According to r2SCAN+rVV10 with HSE06 band edges, LaOCl(001) covered by Rh(111) has an electron barrier height of 2.10 eV.
According to r2SCAN with hybrid band edges, a 4H-SiC channel with an a-Sc0.7Ti0.3O1.65 dielectric (remark: a learned potential made the glass; this method failed a lab check: barrier for electrons) has a CBM of the insulator relative to the semiconductor of -0.026 eV.